{"compound": "O solute atom at the Σ3 (112) symmetric tilt grain boundary about [1-10] in fcc Cu", "system": "one impurity atom per 0.63 nm²", "method": "RPBE", "remark": "the same calculation in r2SCAN missed its lab check", "solute binding energy at the most stable site relative to an interstitial site in bulk Cu, negative if bound [eV]": -0.66}